MnFe4Co6Si (Immm) | a learned potential, quasi-harmonic to first order, on a structure that the potential relaxed and DFT didn't | α_L (directional avg., 300 K, ML potential) 8.6 10⁻⁶/K | mean α_L (ML potential, 300–1000 K) 9.3 10⁻⁶/K | thermodynamic Grüneisen parameter at 300 K computed with a machine-learned interatomic potential 1.51 | thermal pressure coefficient at 300 K from a machine-learning potential 4.93 MPa/K | a-axis CTE at 300 K (MLIP) 8.9 10⁻⁶/K | MLIP-predicted axial thermal expansion coefficient α_b at 300 K 7.9 10⁻⁶/K